Crystal; Space group; Case; Functional; Result; lab value
hcp osmium; -; -; r²SCAN; "density of states within about 0.2 eV of the Fermi level 0.578 states/eV per atom; mean Fermi velocity 8.158 10⁵ m/s"; -
Ag1 Au2 In1 Sn1; P3m1; at 6 GPa; revPBE; density of states within about 0.2 eV of the Fermi level 0.315 states/eV per atom; -
S4 Sb1 V1; P3m1; -; r²SCAN; "density of states within about 0.2 eV of the Fermi level 0.528 states/eV per atom; spin polarisation near the Fermi level 45.15 %; largest spin moment on one atom 1.350 μB"; -
Ir; Fd-3m; -; r²SCAN; density of states within about 0.2 eV of the Fermi level 1.713 states/eV per atom; -
C1 N1 Nb1 Ta1; Pmm2; -; GGA-PBE; density of states within about 0.2 eV of the Fermi level 0.508 states/eV per atom; -
Cu5 Ni2; C2/m; -3% biaxial strain in the (001) plane, other dimensions held; GGA-PBE; "density of states within about 0.2 eV of the Fermi level 0.556 states/eV per atom; energy relative to the unstrained cell 26.74 meV/atom; mean in-plane stress, positive in tension -12.78 GPa"; -
ThRh3; Pm-3m; -; LDA; "density of states within about 0.2 eV of the Fermi level 0.826 states/eV per atom; mean Fermi velocity 4.686 10⁵ m/s; shear modulus (Hill average) 91.79 GPa; Young's modulus (Hill average) 240.2 GPa; elastic constant C11 314.6 GPa; elastic constant C12 156.2 GPa"; -
Co4 Pd1 Pt5; P4/m; -; GGA-PBE; "density of states within about 0.2 eV of the Fermi level 1.397 states/eV per atom; spin polarisation near the Fermi level -59.99 %; largest spin moment on one atom 1.920 μB"; -
L12 Pt3In; Pm-3m; -; r²SCAN+rVV10; "density of states within about 0.2 eV of the Fermi level 0.708 states/eV per atom; mean Fermi velocity 4.184 10⁵ m/s"; -
Al1 As2 Cu1 Li2; R3m; at 10 GPa; vdW-DF-cx; density of states within about 0.2 eV of the Fermi level 0.060 states/eV per atom; -
Al4 Pd1 Pt1; R-3m; at 7.5 GPa; LDA; density of states within about 0.2 eV of the Fermi level 0.388 states/eV per atom; -
Co2 Ga1 Mn1; Fm-3m; on the lattice of MnCo2Sb; GGA-PBE; "density of states within about 0.2 eV of the Fermi level 0.922 states/eV per atom; mean Fermi velocity 1.931 10⁵ m/s; spin polarisation near the Fermi level 14.82 %; largest spin moment on one atom 3.029 μB"; unstrained Co2 Ga1 Mn1 (L21, Fm-3m): ordered moment 3 μB (for Mn)